single Al atom on S-deficient freestanding monolayer GaS, one S atom removed from the top surface by HSE06+rVV10 on r2SCAN+rVV10 geometries (remark: not checked against measurements; a trap on the path costs more to leave; from below, a trap on the path costs more to leave) → barrier to pass through the sheet from where it lands (from above) 1.83 eV, barrier to pass through the sheet from where it lands (from below) 1.61 eV
one Mo atom on free-standing pristine monolayer 1H-WSe2, at 2% biaxial tension by RPBE on r2SCAN+rVV10 geometries (remark: not checked against measurements; the top is a crossing of two electronic states; a trap on the path costs more to leave; assumes that the spin changes freely) → barrier to pass through the sheet from where it lands 0.64 eV
one Ag atom on free-standing monolayer 1H-MoSe2 with two neighbouring empty Se columns by HSE06+rVV10 on r2SCAN+rVV10 geometries (remark: not checked against measurements; leaving the opening costs more) → barrier to pass through the sheet from where it lands 0.76 eV, barrier to pass through the sheet from its deepest site 0.98 eV
one Rh atom on free-standing monolayer 1H-MoS2 with one S vacancy in the upper face, at 4% biaxial tension by RPBE on r2SCAN+rVV10 geometries (remark: not checked against measurements) → barrier to pass through the sheet from where it lands (from above) 2.87 eV, barrier to pass through the sheet from where it lands (from below) 1.16 eV